{"compound": "C5H6IN3O2", "space_group": "P212121", "method": "HSE06+D3(BJ)", "remark": "doubtful", "direction-averaged hole mass mh (harmonic mean) [m_e]": 7.538}
{"compound": "OsSn2", "space_group": "Fmmm", "method": "r²SCAN", "density of states within about 0.4 eV of the Fermi energy [states/eV per atom]": 0.646}